{"compound": "amorphous SiO2 with 4.1 OH per nm²", "system": "C atom (in a molecule with no bond to the surface; bonded to 3 H and C; one of 2 alike) of intact adsorbed acetylacetone (enol), coverage 0.69 per nm²", "method": "r²SCAN+rVV10", "remark": "one small patch, and a learned potential made the glass; the surface is metastable, as it has a lower form", "bond length C-H [Å]": 1.09, "bond length C-C [Å]": 1.49, "height above the adsorbate-free surface's top heavy atom [Å]": 0.3}